formula  symmetry  system  method  remark  ⁶⁷Zn principal hyperfine coupling constant (smallest in magnitude) [MHz]  zinc-67 hyperfine interaction along the principal axis of intermediate coupling strength [MHz]  ⁶⁷Zn HFC tensor eigenvalue of greatest magnitude [MHz]
wurtzite zinc monoxide  P6_3mc  Ag_Zn–Al_Zn, charge +1, spin 1/2, about C1 symmetry, nucleus: Zn with 4 O at 1.96 to 1.98 Å, 3.15 Å from the atom with the most spin  HSE06 hybrid DFT  the isotropic part lacks core polarization  -4.85  -5.70  -8.78
elemental silicon-I  -  Pt_Si–Zn_Si, charge -1, spin 1/2, about Cs symmetry, nucleus: Zn with 3 Si at 2.35 to 2.37 Å and 1 Pt at 2.54 Å, part of the defect, 2.54 Å from the atom with the most spin  HSE06 hybrid DFT  sensitive to the k-mesh; rough, as it's sensitive to the k-mesh; the isotropic part lacks core polarization  -6.26  -11.7  -13.5
hexagonal lanthanum sesquioxide  P-3m1  Zn_La center, charge +2, spin 3/2, about C3v symmetry, nucleus: Zn with 4 O at 2.00 to 2.06 Å, part of the defect, 3.36 Å from the atom with the most spin  HSE06 hybrid DFT  a lower, rearranged state exists; the ground state is unsure; the isotropic part lacks core polarization  -2.05  -2.17  -2.17
sapphire (aluminum(III) oxide)  -  C_O–Zn_Al, charge 0, spin 1/2, about C1 symmetry, nucleus: Zn with 4 O at 1.93 to 2.11 Å, part of the defect, 2.46 Å from the atom with the most spin  HSE06 hybrid DFT  this charge is never the stable one; the isotropic part lacks core polarization  -3.64  -4.85  6.25